Task: estimate the harmonic transition-state theory on rev-vdW-DF2 result for the step cyclo[CH(SiH2)CHCHCHCH]* → (C5H5)* + SiH2* on Mo/Si-terminated tetragonal MoSi2(110) (remark: this method missed its lab check on barriers).
Answer: log10 of the forward rate constant in s⁻¹ at 200 °C 6.2, log10 of the forward rate constant in s⁻¹ at 300 °C 7.6, log10 of the forward rate constant in s⁻¹ at 400 °C 8.5 and log10 of the backward rate constant in site⁻¹ s⁻¹ at 300 °C and unit coverages 8.1

Q: What does r²SCAN give for interstitial Y in a-Si:H with 10 at.% H (charge +1, Fermi level at the gap centre, ⟨lowest-energy site⟩ averaged over the simulation cells) (remark: not checked against measurements; a learned potential made the glass; the glass settled further in some cells)?
A: The solution energy referenced to bulk Y is -1.32 eV and the incorporation energy relative to an isolated Y atom is -5.44 eV.

Task: estimate the RPBE + transition-state theory with a kT/h prefactor result for a Ge dangling bond (back-bonds to two Ge and one Si) near the interface of SiO2 on strain-relaxed Si0.25Ge0.75(001) (0.5 Å into the Si0.25Ge0.75 from interface 2, total charge 0, reaction: Ge• + HCl → Ge-Cl + H) (remark: one path at one site in one model; the released atom ends up bonded, not free; more than one step, with one saddle converged; not checked against measurements).
Answer: log10 kr (s⁻¹, ZPE-corrected, T = 125 °C) 1.7 and log10 kr (s⁻¹, ZPE-corrected, T = 400 °C) 6.5

Q: What does r2SCAN+rVV10 give for initially bare tetragonal SrTiO3(001), SrO-ended, after adsorbing 14.9 HF per nm² (1.21 nm² cell) (remark: a rebuilt layer, which a real surface needn't reach)?
A: The ⟨q_Bader⟩ before modification, surface Sr sites taking up 5 added F is 1.61 e, the mean atoms-in-molecules (AIM) Bader charge after the modification for surface Sr having 5 added F in its coordination shell is 1.71 e, the average initial length of the Sr–O back bonds left unbroken by the modification, for surface Sr atoms that bond to 5 added F is 2.658 Å and the mean bond distance from surface Sr carrying 5 added F to its back-bonded O neighbors, intact bonds, after modification is 2.865 Å.